DFT results

According to DFT-r2SCAN, Mg17PdAl11 (Cm) has a maximum ρλ over the transport axes of 20.9 ×10⁻¹⁶ Ω m². According to DFT-r2SCAN, GdFe4B (P6/mmm) has a maximum ρλ over the transport axes of 27.2 ×10⁻¹⁶ Ω m² and a transport spin polarization of 50 %. At the DFT-r2SCAN level, Hf6ZnIn5 (Cmmm) shows a maximum ρλ over the transport axes of 18.6 ×10⁻¹⁶ Ω m². According to DFT-r2SCAN, La2MgGe2 (P4/mbm) has a maximum ρλ over the transport axes of 41.6 ×10⁻¹⁶ Ω m². At the DFT-r2SCAN level, V2Pd9In (P4/mmm) shows a maximum ρλ over the transport axes of 69.4 ×10⁻¹⁶ Ω m². According to DFT-r2SCAN, CaMg3Ag (Cmmm) has a maximum ρλ over the transport axes of 17.9 ×10⁻¹⁶ Ω m². At the DFT-r2SCAN level, TiNb5Sb2 (P-4m2) shows a maximum ρλ over the transport axes of 17.9 ×10⁻¹⁶ Ω m². At the DFT-r2SCAN level, Sc3MgAg4 (P4/mmm) shows a maximum ρλ over the transport axes of 12.0 ×10⁻¹⁶ Ω m². At the DFT-r2SCAN level, MgInSn2 (P4/mmm) shows a maximum ρλ over the transport axes of 10.0 ×10⁻¹⁶ Ω m². At the DFT-r2SCAN level, La2Ni2Ag3 (C2/m) shows a maximum ρλ over the transport axes of 33.3 ×10⁻¹⁶ Ω m². According to DFT-r2SCAN, La5PdAu2 (Pbam) has a maximum ρλ over the transport axes of 32.2 ×10⁻¹⁶ Ω m². According to DFT-r2SCAN, Hf3Ru3SiP2 (P-62m) has a maximum ρλ over the transport axes of 29.1 ×10⁻¹⁶ Ω m².